According to GW (G₀W₀@r2SCAN), the neutral selenium vacancy (VSe) (site 2 of 4) in PbCd5S2Se4 [Cm, No. 8] (36-site supercell) has a calculated largest gap near EF of 1.832 eV and a calculated occupied-unoccupied gap of 1.832 eV.